Computed values

When RhIn<sub>6</sub>Ge<sub>2</sub> [No. 189] is calculated with r2SCAN, the perceptual lightness L* is 88, the a* is 0.00, the CIELAB yellow-blue coordinate b* is -1 and the C* (CIELAB color) is 1.
When C<sub>15</sub>H<sub>11</sub>ClN<sub>4</sub> [No. 2] is calculated with HSE06, the calculated smallest direct gap is 2.84 eV and the calculated band gap in the presence of spin-orbit coupling is 2.82 eV.